Simulation summary

According to r²SCAN+rVV10, Sb₄Te₂S (R3̄m) has a hyperbolic bandwidth of 0.00 eV, a CIELAB chroma of 4, a lightness index L* of 83, a red–green coordinate a* of -2, a CIE 1976 colour parameter b* of -3 and a solar absorptance of a flat surface of 42 %.